Calculated properties

r2SCAN on r2SCAN+rVV10 geometries predicts that an unsupported 8-cation-layer (011) slab cleaved from ferroelectric o-Hf<sub>0.5</sub>Zr<sub>0.5</sub>O<sub>2</sub> (Pca21) (c-axis polar, Hf and Zr planes alternating, 1 O²⁻ moved from the negative face to the positive face per 37 Å² cell) (remark: not checked against measurements; includes the effect of the field from its faces' net charge; the bare film is only metastable; it may have no barrier to the lower form; only metastable) has an energy change relative to the bare film per pair of surface charges added (negative = favorable) of 0.063 eV.
r2SCAN on r2SCAN+rVV10 geometries gives an unsupported 6-cation-layer (010) slab cleaved from ferroelectric o-HfO<sub>2</sub> (Pca21) (bulk P along [001], H<sub>2</sub>O surface density of 2 per 26 Å² on each of the two faces) (remark: the same calculation in r2SCAN+rVV10 missed its lab check; the bare film is only metastable) an E<sub>ads</sub> per H<sub>2</sub>O on the clean slab (negative if exothermic) of -1.859 eV.
r2SCAN on r2SCAN+rVV10 geometries gives an unsupported (110) nanosheet comprising 6 cationic layers of t-ZrO<sub>2</sub> (P42/nmc) (planes indexed using lattice constants 3.6, 3.6, 5.2 Å, surface oxygen replaced by NH, 2 on each face of the 26 Å² cell) (remark: not checked against measurements; the bare film is only metastable; it may have no barrier to the lower form; only metastable) an E(products) − E(reactants) per O replaced by NH when the bare slab reacts with NH<sub>3</sub> and liberates H<sub>2</sub>O of 0.952 eV.